DFT results

When a neutral Zr-on-Ti antisite in ZrTi3N4 [Pm-3m] (32-atom cell) is calculated with DFT (r2SCAN), the density of states within about 0.4 eV of the Fermi level is 0.397 states/eV per atom.